1. ordered Ga0.5Al0.5As0.25Sb0.75 in R3m, uniaxial [0001] strain of -2.25%: r2SCAN hole effective mass mh* harmonically averaged over directions 0.141 m₀
2. InGaAsP in Cm, -1% biaxial strain in the (010) plane: PBEsol (remark: doubtful: the gap is so narrow that the bands may be inverted) hole effective mass mh* harmonically averaged over directions 0.078 m₀
3. InGaO3 in R3c, +4.5% strain along the [0001] axis, no transverse cell relaxation: PBE+D3 (remark: doubtful) hole effective mass mh* harmonically averaged over directions 1.466 m₀
4. triclinic CaGe2O5, +3% strain along the [010] axis, no transverse cell relaxation: r2SCAN hole effective mass mh* harmonically averaged over directions 2.978 m₀
5. AgLuO2 in R-3m: PBE hole effective mass mh* harmonically averaged over directions 1.178 m₀
6. Na5LiS6 in Amm2, biaxially strained by +0.8% in the (010) plane: PBE hole effective mass mh* harmonically averaged over directions 0.951 m₀
7. Zr2PdPtGeSi in Pmm2: PBEsol hole effective mass mh* harmonically averaged over directions 0.502 m₀
8. ordered W0.5Mo0.5O3 in Pmc2_1: rev-vdW-DF2 hole effective mass mh* harmonically averaged over directions 1.741 m₀
9. OsTeSe in Pmn21: WC (remark: doubtful) hole effective mass mh* harmonically averaged over directions 0.648 m₀
10. ordered MgGe0.5Si0.5N2 in Pc, uniaxial [100] strain of +2.4%: PBE hole effective mass mh* harmonically averaged over directions 1.742 m₀
11. Ba2HfPbO6 in P4/mmm, biaxially strained by +1.5% in the (001) plane: SCAN (remark: doubtful) hole effective mass mh* harmonically averaged over directions 1.556 m₀
12. SnC2O6 in C222: LDA (remark: doubtful) hole effective mass mh* harmonically averaged over directions 1.816 m₀